Computed values

| formula | space group | theory | net magnetic moment [μB per atom] |
|---|---|---|---|
| tetragonal Mn₇Ni₈Al₅ | No. 123 | DFT (r2SCAN) | 0.74 |